First-principles data

With r²SCAN+rVV10, we obtain for Ti23MoN25Br12F11 (Pmm2, orthorhombic) a ΔEf of -1.95 eV per atom.

Calculations on Li3SrN3 (P1, triclinic) with r²SCAN yield a ΔEf of -0.45 eV per atom.

Calculations on AgB3O5 (Pna21, orthorhombic) with HSE06 yield a ΔEf of -2.11 eV per atom.

With r²SCAN+rVV10, we obtain for NaZn2AlTe4 (I-42m) a ΔEf of -0.62 eV per atom.

With r²SCAN, we obtain for Ta16B15 (Imm2, orthorhombic) a ΔEf of -0.81 eV per atom.

Calculations on α-phosphorus(V) nitride (C2/c, monoclinic) with r²SCAN yield a ΔEf of -0.42 eV per atom. Experimentally, P3N5 (phase not stated) has a formation enthalpy of -70.4 kcal/mol (from red P).

Calculations on alpha-molybdenum diboride with r²SCAN yield a ΔEf of -0.27 eV per atom. When it is measured, the formation enthalpy is -96.2 kJ/mol (hexagonal, 298 K).

Calculations on α-bismuth tetratitanate with r²SCAN+rVV10 yield a ΔEf of -2.81 eV per atom.